Simulation summary

* Cs3Li2NpBr9 in P-3m1: r2SCAN+rVV10 mn* parallel to the (001) plane 6.2 m_e
* orthorhombic Co1 Sb1 Se3 in Pnma: r2SCAN+rVV10 energy above the ground-state hull 24 meV/atom, cohesion energy 3.48 eV atom⁻¹, calculated density 6.51 g/cm³, ΔHf (incl. SOC) -0.301 eV atom⁻¹